Calculated properties

Crystal, Space group, System, Functional, "E − E(Cm order, 56% unlike pairs) [meV/atom]"
Sn2SiSe3S, "Cm, monoclinic", Cm order with 33% unlike pairs, GGA-PBEsol, -6.230